{"compound": "rhombohedral Bi₂YSr", "space_group": "R-3m", "method": "r2SCAN+rVV10", "wavelength of the reflectance dip [nm]": 400, "dip reflectance [%]": 23}
{"compound": "Hf4AuC2Sb", "space_group": "P-6m2", "method": "r2SCAN", "wavelength of the reflectance dip [nm]": 400, "dip reflectance [%]": 38}
{"compound": "Ta2NbW", "space_group": "Fm-3m", "method": "r2SCAN", "wavelength of the reflectance dip [nm]": 550, "dip reflectance [%]": 46}
{"compound": "Sc6PN2S3", "space_group": "C2/m", "method": "r2SCAN", "wavelength of the reflectance dip [nm]": 560, "dip reflectance [%]": 20}
{"compound": "tetragonal HfCrN₂", "space_group": "I4₁/amd", "method": "r2SCAN", "wavelength of the reflectance dip [nm]": 510, "dip reflectance [%]": 18}
{"compound": "tetragonal ordered Hf₀.₂Zr₀.₈Ru", "space_group": "P4/mmm", "method": "r2SCAN", "wavelength of the reflectance dip [nm]": 460, "dip reflectance [%]": 48}
{"compound": "orthorhombic Sn₇Pt₂Sr₃", "space_group": "Cmmm", "method": "r2SCAN", "wavelength of the reflectance dip [nm]": 450, "dip reflectance [%]": 45}
{"compound": "rhombohedral Zn₉SrBa₂", "space_group": "R-3m", "method": "r2SCAN", "wavelength of the reflectance dip [nm]": 630, "dip reflectance [%]": 56}
{"compound": "ScMg2Ni", "space_group": "I4/mmm", "method": "r2SCAN", "wavelength of the reflectance dip [nm]": 420, "dip reflectance [%]": 49}
{"compound": "GeSiSe3", "space_group": "P-31m", "method": "r2SCAN+rVV10", "wavelength of the reflectance dip [nm]": 480, "dip reflectance [%]": 30}
{"compound": "Ti5Mn3", "space_group": "P4/mmm", "method": "r2SCAN", "wavelength of the reflectance dip [nm]": 570, "dip reflectance [%]": 53}
{"compound": "tetragonal Zn₂Cu₄TiSc", "space_group": "P4/mmm", "method": "r2SCAN", "wavelength of the reflectance dip [nm]": 460, "dip reflectance [%]": 38}